HSE06 with spin-orbit coupling gives Hf$_2$Ru$_3$Sb$_2$ (space group R3m) an overall uniaxial spin fraction at the valence band maximum in HSE06 of 50 %, a HSE06 spin splitting at the conduction band minimum of 13 meV, a valley splitting at the valence band maximum (HSE06) of 0.000 meV and a HSE06+SOC band gap indirectness (E$_{dir}$ − E$_g$) of 0.12 eV.